Simulation summary

r2SCAN meta-GGA run on trigonal Pd8InB (P3m1) finished: density = 11.01 g/cc, ΔE vs. competing phases = 29 meV/atom, cohesive energy (E_coh) = 4.45 eV atom⁻¹, electronic density of states at the Fermi level N(E_F) = 0.58 per eV per atom
the study of doping limits (r2SCAN, against HSE06's band edges) run on NaAgMoO4 (Imma) finished: CBM energy minus n-type Fermi-level pinning energy = 1.96 eV
r2SCAN meta-GGA run on Co5Ga4Sb2 (C2/m), (001) surface finished: workfunction = 4.44 eV
r2SCAN meta-GGA run on orthorhombic KLaCu2Sb2S6 (Pmn21) finished: formation enthalpy = -0.96 eV atom⁻¹